Computed values

We ran HSE06 on the (100) surface of YAu2Ga2 (P4/nmm) (4.3 Å film) (remark: doubtful: it includes the strain energy of another functional's geometry) and found that its specific surface energy is 1.05 J/m^2.
When a (100)-cut slab of CaZnGa<sub>3</sub> (≈8 Å thick, Ca → Mg substitution at the outermost Ca sites) is calculated with r2SCAN (remark: doubtful), the D(E) averaged from about 0.2 eV below to about 0.2 eV above E<sub>F</sub> is 0.327 states/eV per atom.
When neutral interstitial oxygen in TaPO<sub>5</sub> (P4/nmm) (28-atom simulation cell, with respect to the elemental phases) is calculated with r²SCAN+rVV10, the E<sub>f</sub> is 1.75 eV.
When ScPdCuSn (F-43m) is calculated with OFR2, the D(E) averaged from about 0.4 eV below to about 0.4 eV above E<sub>F</sub> is 0.361 states/eV per atom.